Computed values

We ran r²SCAN+U on trigonal GeMnO6Sn in No. 149 and found that its energy gain of noncollinear order over the lowest collinear state is 0.0 meV per magnetic atom, its noncollinear stabilization energy with the crystal structure held fixed is 0.0 meV per magnetic atom, its stabilisation energy of non-coplanar magnetic order with respect to the lowest-energy planar or collinear order is 0.0 meV per magnetic atom, its stabilisation energy of the lowest-energy order found (collinear or non-collinear) with respect to the candidate's own magnetic order is 0.0 meV per magnetic atom, its net magnetization per magnetic atom after relaxation of the spin directions is 0.00 μB and its μ₀M (noncollinearity allowed) is 0.00 T.
We ran r²SCAN on hexagonal SeV in No. 194 and found that its energy gain of noncollinear order over the lowest collinear state is 0.0 meV per magnetic atom, its noncollinear stabilization energy with the crystal structure held fixed is 7.4 meV per magnetic atom, its stabilisation energy of non-coplanar magnetic order with respect to the lowest-energy planar or collinear order is 0.0 meV per magnetic atom, its stabilisation energy of the lowest-energy order found (collinear or non-collinear) with respect to the candidate's own magnetic order is 0.0 meV per magnetic atom, its net magnetization per magnetic atom after relaxation of the spin directions is 0.00 μB and its μ₀M (noncollinearity allowed) is 0.00 T.